Simulation summary

| Crystal | Space group | Method | Formation energy [eV per atom] |
|---|---|---|---|
| RhBaSi | P4/nmm | r²SCAN | -0.85 |